Computed values

With r2SCAN+rVV10, we obtain for O3 on bare La2O3(0001) in its hexagonal polymorph (adsorbed without dissociation, 0.83/nm²) a shortest bond from adsorbate O to surface La of 2.71 Å and a largest change in oxygen-oxygen bond length on adsorption of 0.090 Å.